Within DFT-PBEsol, YIr2O6 (space group P-31m) (remark: not the ground state) is found to have a volume of 12.3 A^3/atom.
tetragonal TaIr$_4$Al$_5$(101) surface (space group P4/mmm, #123) (d$_{slab}$ = 8.7 Å) was studied in SCAN+rVV10, where its DOS within ~0.2 eV of E$_F$ equals 0.393 states/eV per atom.
Within PET-OMat-S (machine-learned potential), hexagonal Ti$_2$Mn$_3$Si (space group P6$_3$/mmc, #194) is found to have a formation energy per atom of -0.54 eV atom⁻¹.
Within PET-OMat-S (machine-learned potential), tetragonal BaScSi(100) surface (space group P4/nmm, #129) (d$_{slab}$ = 9.5 Å) is found to have a surface formation energy of 0.66 J/m^2.
Sb incorporated on the Si sublattice (Sb$_{Si}$) (site 5 of 5) in tetragonal VMo$_4$Si$_{10}$ (space group I4/mmm, #139) (5% Sb doping) was studied in TM, where its DOS within ~0.4 eV of E$_F$ equals 0.185 states/eV per atom.
A 2D sheet of monoclinic InClBr$_2$ (space group C2, #5) (N = 2 layers) was studied in DFT-r2SCAN, where its E$_{vac}$ − E$_{VBM}$ equals 7.80 eV.
The (11-20) surface of Mg2NiO3 (space group P-3m1) (8.9 Å film) was studied in DFT-PBEsol, where its largest atomic spin magnetic moment equals 1.545 μB.
Within r²SCAN+SOC, Hf substituting for Ta in Ta2Nb3Ru5 (space group P2/m) (1 in 6) (remark: doubtful: it includes the strain energy of another functional's geometry) is found to have a substitution energy E$_{sub}$ of -0.36 eV.